First-principles data

Calculations on BaYAgTe₂Se (Cmcm) with r2SCAN+rVV10 yield a formation energy relative to the convex hull of 8 meV atom⁻¹, an E_coh of 4.51 eV/atom, a D_calc of 6.16 g/cc and a formation energy with SOC of -1.601 eV/atom.